Computed values

| Formula | Symmetry | Theory | Remark | Result | lab value |
|---|---|---|---|---|---|
| Ca₂CoZnO₂Se₂ | P3m1, trigonal | SevenNet-0 (machine-learned potential) | not the ground state | VRH shear modulus G 24.65 GPa; VRH-averaged elastic modulus E 65.52 GPa; C11 100.9 GPa; C12 47.27 GPa; C13 48.07 GPa; C33 87.20 GPa | - |
| GeO2 | Pa-3 | PET-OMAD-S (machine-learned potential) | - | VRH shear modulus G 150.9 GPa; VRH-averaged elastic modulus E 379.1 GPa; C11 456.0 GPa; C12 161.1 GPa; C44 153.2 GPa; Poisson's ratio (Voigt–Reuss–Hill average) 0.256 | GeO2 (amorphous): Young's modulus 43 GPa; GeO2 (amorphous, vitreous): shear modulus 18.1 GPa (298 K), Poisson's ratio 0.197 (298 K) |
| ZnIn2S2Se2 | P1 | PET-OMat-S+D3(BJ) (machine-learned potential) | - | VRH shear modulus G 19.39 GPa; VRH-averaged elastic modulus E 49.52 GPa; Poisson's ratio (Voigt–Reuss–Hill average) 0.277; polycrystalline longitudinal sound velocity 3.588 km s⁻¹; transverse elastic wave velocity in the polycrystal 1.993 km s⁻¹; Debye temperature derived from elastic moduli 225.6 K | - |
| Lu₆N₃S₂O | C2/m, monoclinic | SevenNet-l3i5 (machine-learned potential) | - | VRH shear modulus G 77.19 GPa; VRH-averaged elastic modulus E 195.9 GPa; Poisson's ratio (Voigt–Reuss–Hill average) 0.269; polycrystalline longitudinal sound velocity 4.777 km s⁻¹; transverse elastic wave velocity in the polycrystal 2.686 km s⁻¹; Debye temperature derived from elastic moduli 359.6 K | - |
| Cs₂TlInI₄ | P2/m, monoclinic | PBEsol | - | VRH shear modulus G 5.41 GPa; VRH-averaged elastic modulus E 14.36 GPa; Poisson's ratio (Voigt–Reuss–Hill average) 0.326; polycrystalline longitudinal sound velocity 2.095 km s⁻¹; transverse elastic wave velocity in the polycrystal 1.065 km s⁻¹ | - |
| LaHfNi₂Ge₂ | P3̄m1, trigonal | MACE-MPA-0 (machine-learned potential) | - | VRH shear modulus G 57.84 GPa; VRH-averaged elastic modulus E 147.5 GPa; C11 220.7 GPa; C12 80.54 GPa; C13 56.93 GPa; C33 168.5 GPa | - |
| BaPdO₃ | C2/m, monoclinic | PBEsol | - | VRH shear modulus G 31.13 GPa; VRH-averaged elastic modulus E 82.97 GPa; Poisson's ratio (Voigt–Reuss–Hill average) 0.333; polycrystalline longitudinal sound velocity 4.330 km s⁻¹; transverse elastic wave velocity in the polycrystal 2.167 km s⁻¹ | - |
| TaRh₂Al | P4/mmm, tetragonal | PET-MAD-S 1.6 (machine-learned potential) | - | VRH shear modulus G 90.51 GPa; VRH-averaged elastic modulus E 236.5 GPa; C11 342.9 GPa; C12 104.8 GPa; C13 153.7 GPa; C33 327.2 GPa | - |
| CuAl5 | C2/m | EAM (force field) | - | VRH shear modulus G 36.14 GPa; VRH-averaged elastic modulus E 96.22 GPa; Poisson's ratio (Voigt–Reuss–Hill average) 0.331; polycrystalline longitudinal sound velocity 6.439 km s⁻¹; transverse elastic wave velocity in the polycrystal 3.233 km s⁻¹; Debye temperature derived from elastic moduli 429.4 K | - |
| CaAgCu | P4/nmm, tetragonal | MACE-MPA-0 (machine-learned potential) | - | VRH shear modulus G 18.77 GPa; VRH-averaged elastic modulus E 49.30 GPa; C11 60.70 GPa; C12 29.83 GPa; C13 38.34 GPa; C33 64.77 GPa | - |
| ordered LiMgIn₀.₅Ga₀.₅O₃ | C2, monoclinic | SevenNet-l3i5 (machine-learned potential) | - | VRH shear modulus G 82.46 GPa; VRH-averaged elastic modulus E 205.1 GPa; max. Γ phonon freq. (computed cell) 577.8 cm^-1; E_mix (ref. LiMgInO₃ and LiMgGaO₃, both Imm2) 6.818 meV atom⁻¹; Poisson's ratio (Voigt–Reuss–Hill average) 0.244; polycrystalline longitudinal sound velocity 7.115 km s⁻¹ | - |
| Ba₆ZrSe₆S₂ | I4/mmm, tetragonal | PET-OMAD-S+D3(BJ) (machine-learned potential) | - | VRH shear modulus G 22.66 GPa; VRH-averaged elastic modulus E 57.76 GPa; max. Γ phonon freq. (computed cell) 242.0 cm^-1; E_mix (ref. Ba₆ZrS₈ and Ba₆ZrSe₈, both Fm3̄m) 8.612 meV atom⁻¹; Poisson's ratio (Voigt–Reuss–Hill average) 0.275; polycrystalline longitudinal sound velocity 3.898 km s⁻¹ | - |
| ordered Ga₁.₅Al₀.₅Se₀.₅S₂.₅ | Cm, monoclinic | PET-OMat-S (machine-learned potential) | - | VRH shear modulus G 20.66 GPa; VRH-averaged elastic modulus E 49.62 GPa; max. Γ phonon freq. (computed cell) 491.0 cm^-1; Poisson's ratio (Voigt–Reuss–Hill average) 0.201; polycrystalline longitudinal sound velocity 4.031 km s⁻¹; transverse elastic wave velocity in the polycrystal 2.466 km s⁻¹ | - |
| LiCaCl₃ | R3c, rhombohedral | SevenNet-0 (machine-learned potential) | - | VRH shear modulus G 10.00 GPa; VRH-averaged elastic modulus E 25.41 GPa; C11 35.58 GPa; C12 14.55 GPa; C13 9.32 GPa; C33 30.27 GPa | - |
| ordered Hf₀.₇₅Zr₀.₂₅IrAs | P4̄3m, cubic | AM05 | - | VRH shear modulus G 65.29 GPa; VRH-averaged elastic modulus E 174.4 GPa; max. Γ phonon freq. (computed cell) 243.7 cm^-1; E_mix (ref. ZrIrAs and HfIrAs, both F4̄3m) -0.223 meV atom⁻¹; Poisson's ratio (Voigt–Reuss–Hill average) 0.336; polycrystalline longitudinal sound velocity 4.568 km s⁻¹ | - |
| Zr₃Zn₂In | P4/mmm, tetragonal | MACE-MPA-0 (machine-learned potential) | - | VRH shear modulus G 39.51 GPa; VRH-averaged elastic modulus E 103.9 GPa; C11 127.0 GPa; C12 65.35 GPa; C13 84.88 GPa; C33 120.4 GPa | - |